DFT results

At the DFT-PBEsol level, La3TiAl2O9 (space group P4/mmm) shows a calculated density of 6.567 g/cm^3, a nearest-neighbor distance averaged over all atoms of 2.048 Å, a unit cell dimension a of 3.822 Å, a lattice parameter c of 11.47 Å and an average distance from the Ti site to its 6 nearest neighbors of 1.943 Å.

At the DFT-PBEsol level, AgCuSn (space group I4/mmm) shows a calculated density of 9.194 g/cm^3, a nearest-neighbor distance averaged over all atoms of 2.613 Å, a unit cell dimension a of 3.977 Å, a lattice parameter c of 13.25 Å and an average distance from the Cu site to its 9 nearest neighbors of 2.744 Å.